{"compound": "CoAl₂Si₂", "space_group": "C2/m, monoclinic", "method": "PBEsol", "lowest Γ-point phonon frequency excluding acoustic modes (imaginary reported as negative) [cm⁻¹]": 117.0}
{"compound": "CsRbPdS2", "space_group": "Imm2", "method": "PBEsol", "lowest Γ-point phonon frequency excluding acoustic modes (imaginary reported as negative) [cm⁻¹]": 50.72}
{"compound": "CaCuAs", "space_group": "P6̄m2, hexagonal", "method": "PBEsol", "lowest Γ-point phonon frequency excluding acoustic modes (imaginary reported as negative) [cm⁻¹]": 111.5}
{"compound": "Zr3Co2Ga4", "space_group": "C2/m", "method": "MACE-MPA-0 (machine-learned potential)", "lowest Γ-point phonon frequency excluding acoustic modes (imaginary reported as negative) [cm⁻¹]": 74.27}
{"compound": "SrZnIn₂Sn", "space_group": "I4mm, tetragonal", "method": "PET-OMat-S (machine-learned potential)", "lowest Γ-point phonon frequency excluding acoustic modes (imaginary reported as negative) [cm⁻¹]": 22.11}
{"compound": "Zr₂TaSe₆", "space_group": "C2/m, monoclinic", "method": "rVV10", "lowest Γ-point phonon frequency excluding acoustic modes (imaginary reported as negative) [cm⁻¹]": 53.75}
{"compound": "CuInGa₃", "space_group": "P2₁/m, monoclinic", "method": "PBEsol", "lowest Γ-point phonon frequency excluding acoustic modes (imaginary reported as negative) [cm⁻¹]": 38.52}
{"compound": "HfZrCS", "space_group": "R3m, rhombohedral", "method": "PBEsol", "lowest Γ-point phonon frequency excluding acoustic modes (imaginary reported as negative) [cm⁻¹]": 164.7}
{"compound": "RuCoCuAl", "space_group": "F-43m", "method": "PBEsol", "lowest Γ-point phonon frequency excluding acoustic modes (imaginary reported as negative) [cm⁻¹]": 178.7}
{"compound": "AgCdGaTe₃", "space_group": "Cm, monoclinic", "method": "PBEsol", "lowest Γ-point phonon frequency excluding acoustic modes (imaginary reported as negative) [cm⁻¹]": 28.00}
{"compound": "IrAg₂CuAl₄", "space_group": "P3m1, trigonal", "method": "PET-OMat-S (machine-learned potential)", "lowest Γ-point phonon frequency excluding acoustic modes (imaginary reported as negative) [cm⁻¹]": 34.34}
{"compound": "Al5PSb4", "space_group": "R3m", "method": "PBEsol", "lowest Γ-point phonon frequency excluding acoustic modes (imaginary reported as negative) [cm⁻¹]": 37.81}